Compound & Symmetry & Functional & D_calc [g/cc] & Energy relative to competing phases [meV/atom] & E_coh per atom [eV/atom] \\
\hline
Cd2ZnTe3 & Cc & r2SCAN+rVV10 & 5.77 & 4 & 2.49 \\